Computed values

[r2SCAN] La2CuS4 (space group No. 11): interband ε2 (3 eV) = 3.6, interband ε2 (5 eV) = 7.7